{"compound": "PtNi₂In", "space_group": "I-4m2", "method": "GGA-PBEsol", "E_form [eV atom⁻¹]": -0.2}
{"compound": "Au₃AgIn₄", "space_group": "R3", "method": "DFT-LDA", "E_form [eV atom⁻¹]": -0.2}
{"compound": "NaLiNb2S4", "space_group": "P-3m1", "method": "mBEEF", "E_form [eV atom⁻¹]": -1.4}
{"compound": "Cr₄ZnGa", "space_group": "P4/nmm", "method": "PET-OMat-S (machine-learned potential)", "remark": "not the ground state", "E_form [eV atom⁻¹]": 0.1}
{"compound": "Ge₄SnS₃Te₂", "space_group": "R3m", "method": "r2SCAN+rVV10", "E_form [eV atom⁻¹]": -0.2}
{"compound": "Zr3Ir2RhGa3", "space_group": "P-62m", "method": "r2SCAN+SOC", "E_form [eV atom⁻¹]": -0.9}
{"compound": "Ag₇In", "space_group": "Fm-3m", "method": "r²SCAN", "E_form [eV atom⁻¹]": 0.0}
{"compound": "Pd₃InSnBi", "space_group": "R3", "method": "r²SCAN", "E_form [eV atom⁻¹]": -0.3}